Ba2RhNi2 (R-3m), (11-20) surface, 6.3 Å film; SevenNet-0 (machine-learned potential); surface formation energy: 0.7 J/m²
(101)-oriented CsHS surface (I4/m), t_film = 18.0 Å; PET-OMAD-S (machine-learned potential); surface formation energy: 0.1 J/m²
(110)-oriented Al4ZnIr5 surface (P4/mmm), t_film = 8.4 Å; r²SCAN+D3(BJ); surface formation energy: 2.8 J/m²
(10-10)-oriented SnZnRh4Sc2 surface (R-3m), t_film = 5.1 Å; vdW-DF (remark: doubtful: it includes the strain energy of another functional's geometry); surface formation energy: 1.7 J/m²